Q: What does r2SCAN+rVV10 with HSE06 band edges give for W_{Cd} in wurtzite CdS (P63mc, no. 186) (remark: spin-orbit coupling matters here, and is left out; less sure for a partly filled d or f shell)?
A: The transition level ε(2+/+) measured from the VBM is 1.79 eV and the transition level ε(2+/+) measured down from the CBM is 0.44 eV.